Crystal	Space group	Case	Theory	Remark	Isotropic hyperfine constant a(²⁹Si) [MHz]	²⁹Si dipolar hyperfine coupling T (A∥ = a_iso + 2T) [MHz]
diamond cubic elemental silicon	Fd-3m	copper in an interstitial position, charge 0, spin 1/2, about Td symmetry, nucleus: Si with 4 Si at 2.36 to 2.39 Å and 1 Cu at 2.71 Å, 2.71 Å from the atom with the most spin, mean of 6 alike	HSE	probably depends on the cell's size; the isotropic part lacks core polarization	-21.5	-0.27
3C-carborundum	F-43m	vanadium atom occupying a silicon lattice site, 3C polytype, charge 0, spin 1/2, about D2d symmetry, nucleus: Si with 4 C at 1.88 to 1.89 Å, 3.09 Å from the atom with the most spin, mean of 4 alike	HSE	the isotropic part lacks core polarization	-0.52	-0.41